First-principles data

Formula, Symmetry, Case, Method, Remark, Result
tetragonal polymorph of ZrO2 (P42/nmc), -, "polar-phase (011) in-plane lattice, ε∥ = -3%, this phase in its lowest-energy epitaxial orientation", LDA, not checked against measurements, shortest pseudocubic lattice parameter 5.010 Å; intermediate-length cell edge in the pseudocubic setting 5.057 Å; largest of the three pseudocubic cell lengths 5.090 Å
"bare W(110) surface against an AlN(0001) surface with mixed NH2/NH3 termination, three NH2 for every NH3 on the top Al atoms", -, "initial uptake of tetrakis(dimethylamido)hafnium after the inhibitor (dimethylamino)trimethylsilane (100 Pa; a layer with a one-molecule gap in each cell wherever it stays), gas-phase precursor at a pressure of 10 Pa", transition-state theory on optB88-vdW//r²SCAN+rVV10 (no better than guessing on published processes), "r2SCAN+rVV10 missed its lab check on sticking probabilities; first steps on ideal surfaces, not a film's selectivity; this approach missed its lab check on selectivity; uptake on W(110) may be too high", log10 uptake rate on W(110) minus log10 uptake rate on AlN at 150 °C 7.1; log10 uptake rate on W(110) minus log10 uptake rate on AlN at 250 °C 7.3; log10 uptake rate on W(110) minus log10 uptake rate on AlN at 350 °C 7.4
BP, F-43m, "Frank partial bounding an extrinsic stacking fault, (111) stacking fault bounded by 1/3⟨111⟩ partials running along ⟨110⟩, minimum-energy core found, arrayed dipoles with a core-to-core spacing of 16 Å", r2SCAN, "not checked against measurements; the cell has little or no gap, so it may not be converged", θ_min at the B core 82 °; maximum bond angle at the B core 140 °
dehydrogenation of Hacac* to acac* and H* over Mo(321), -, "Hacac: acetylacetone (enol), acac: acetylacetonate", optB88-vdW//rev-vdW-DF2, not checked against measurements, reaction energy at infinite separation of the adsorbed species -1.23 eV
"first intermediate in the aqueous cleavage of the Sn-O bond of Sn(OH)3-OIn(OH)2(H2O) (a cluster model of an oxide of In, Ga, Zn or Sn, such as IGZO or ITO) by H2O2 (keeping its O-O bond)", -, "3 further explicit waters, etchant at 1 mol/L, a path on which the metal first binds the new group; at this point: with the bond whole and a new group other than water on the metal", ωB97M-V/SMD//B3LYP-D4, -, Sn-O Wiberg bond order (bond to the leaving group) 0.41; IAO net charge q(Sn) of the central atom 1.94 e; IAO partial charge of the leaving oxygen atom -0.87 e
antipolar orthorhombic Pbca Hf0.5Zr0.5O2 with a germanium cation fraction of 6.25%, -, "epitaxially strained to the (001) plane of the polar phase at -3% biaxial strain, in its own lowest-energy orientation, single Hf15Zr15Ge2O64 SQS", r²SCAN+rVV10, not checked against measurements, energy relative to the polar orthorhombic Pca2_1 film -50.4 meV per formula unit
gas-phase dissociative electron attachment e⁻ + 1-C4F8 → CF3CFCFCF2⁻ + F, -, parent molecule: octafluoro-1-butene, B2GP-PLYP-D3(BJ)//ωB97X-D3(BJ), not checked against measurements, reaction threshold energy from thermochemistry at 0 K 2.37 eV
a free-standing (101) film of 8 cation layers cut from polar orthorhombic (Pca21) HfO2, -, "polar axis c, with 1 × (O replaced by 2 F) on each face per 36 Å² cell", r²SCAN+rVV10, not checked against measurements; it may have no barrier to the lower form; only metastable, cation sublattice layer spacing L7–L8 (L1 at the positive face of the polarization P) 1.671 Å
low-density non-crystalline InGaZnO4 (mass density 5.53 g/cm³), -, "O atom (bonded to 1 In, 1 Ga and 1 Zn; 3.65 Å from the defect) at an O vacancy (charge +2; the missing O was bonded to 1 Ga and 2 Zn; nearest metals Zn at 2.3 Å, Ga at 2.3 Å, Ga at 3.0 Å, Zn at 3.2 Å and Ga at 3.8 Å)", HSE06 on r²SCAN geometries, such values missed their lab check; a learned potential made the glass; includes a lasting rearrangement of the glass, C_Q(¹⁷O) 4.02 MHz
the gas-phase reaction AlBr3(SMe2) → AlBr3 + Me2S, -, -, PBE0-D3(BJ), -, Al-S internuclear distance to the outgoing ligand in the undissociated reactant 2.386 Å; Wiberg-Mayer bond order to the leaving group (total) 0.52; relaxed bond stiffness (inverse compliance) of the bond being cleaved 97 N/m; total Bader charge of the departing ligand in the reactant complex 0.04 e; electronic dissociation energy to unrelaxed fragments 165 kJ/mol
gas-phase reaction HfCl4 → HfCl3 + Cl, -, -, ωB97M(2)//PBE0-D3(BJ), not checked against measurements, molar enthalpy of reaction at 298 K 502.4 kJ/mol
periodic bulk crystal of ZrF4, C2/c, etch reaction ZrF4(s) + 3 Hacac(g) → ZrF(acac)3(g) + 3 HF(g), rev-vdW-DF2//r²SCAN+rVV10, only r2SCAN+rVV10 has a lab check's verdict, energy change of the overall reaction per etched atom 1.99 eV